Simulation summary

Hf2TaSe3Te3 [Cm] / HISS / average DOS within approximately ±0.2 eV of the Fermi level 0.272 states/eV per atom
Hf2Al(100) surface [I4/mcm, #140], 6.8 Å slab / PBEsol / average DOS within approximately ±0.2 eV of the Fermi level 0.862 states/eV per atom
LaYAl2 [Fm-3m], Pb substituting for Al, 1 in 16 / r2SCAN (remark: doubtful) / ΔE_sub -0.20 eV
Mg3IrCu [Cmcm], (110) surface, 8.6 Å film / MVS / work function Φ 3.58 eV
Sc2Pd3Sn2(11-20) surface [R3m, #160], 4.5 Å slab / HSE06 / average DOS within approximately ±0.2 eV of the Fermi level 0.367 states/eV per atom
inverse Heusler Mn2CoSb / SCAN+rVV10 / average DOS within approximately ±0.2 eV of the Fermi level 0.518 states/eV per atom / ⟨vF⟩ 1.322 10⁵ m/s / spin polarisation of the electronic states near the Fermi level 97.83 % / highest spin moment of any atom 3.313 μ_B
Pd2FePt3Co2Ni2 [I4mm, #107] / PBEsol / magnetization M 0.90 Bohr magnetons per atom
MnCo4Al5 [P4/mmm, #123] / PBEsol+SOC / magnetization M 0.17 Bohr magnetons per atom
Zr4SnC2As [P-6m2, #187] / PBEsol / average DOS within approximately ±0.4 eV of the Fermi level 0.381 states/eV per atom
ScCrO4(110) surface [I41/amd, #141], 9.5 Å slab / HSE06 / theoretical E_gap 1.38 eV
Fe12AlGa3 [Imm2, #44] / PBEsol / magnetization M 1.59 Bohr magnetons per atom
Na2TlNbO4(100) surface [I-42m, #121], 11.8 Å slab / HSE06 / E_vac − E_VBM 6.90 eV